{"compound": "tetragonal Ga2Co", "space_group": "I4/mmm, no. 139", "method": "r²SCAN", "computed energy band gap [eV]": 0.00}
{"compound": "tetragonal NiNb2", "space_group": "P4/nmm, no. 129", "method": "HSE06", "computed energy band gap [eV]": 0.00}